r2SCAN meta-GGA run on intermetallic Zr₄ReZn₃ in No. 123 finished: mean Bader basin volume (Zr) = 15.7 Å³, mean Bader basin volume (Re) = 24.3 Å³, mean Bader basin volume (Zn) = 19.9 Å³
r2SCAN+rVV10 run on β-silver iodate finished: mean Bader basin volume (Ag) = 17.2 Å³, mean Bader basin volume (I) = 15.5 Å³, mean Bader basin volume (O) = 13.5 Å³
r2SCAN meta-GGA run on intermetallic Ba₁₆Pt₃Au₅ in No. 8 finished: mean Bader basin volume (Ba) = 46.9 Å³, mean Bader basin volume (Pt) = 46.1 Å³, mean Bader basin volume (Au) = 52.3 Å³
r2SCAN meta-GGA run on Na2NpSnS4 in P2/m finished: mean Bader basin volume (Na) = 9.7 Å³, mean Bader basin volume (Np) = 19.5 Å³, mean Bader basin volume (Sn) = 21.9 Å³, mean Bader basin volume (S) = 32.2 Å³
r2SCAN meta-GGA run on intermetallic Ba₂IrPdGa₆ in No. 166 finished: mean Bader basin volume (Ba) = 27.9 Å³, mean Bader basin volume (Ir) = 25.3 Å³, mean Bader basin volume (Pd) = 24.4 Å³, mean Bader basin volume (Ga) = 19.7 Å³
r2SCAN meta-GGA run on intermetallic ScCu₃ in No. 166 finished: mean Bader basin volume (Sc) = 11.5 Å³, mean Bader basin volume (Cu) = 15.0 Å³
r2SCAN meta-GGA run on manganese protactinium selenide MnPaSe₃ in No. 63 finished: mean Bader basin volume (Mn) = 12.2 Å³, mean Bader basin volume (Pa) = 20.6 Å³, mean Bader basin volume (Se) = 27.7 Å³
r2SCAN+rVV10 run on mercury zinc bromide Hg₂ZnBr₆ in No. 15 finished: mean Bader basin volume (Hg) = 23.3 Å³, mean Bader basin volume (Zn) = 13.6 Å³, mean Bader basin volume (Br) = 36.3 Å³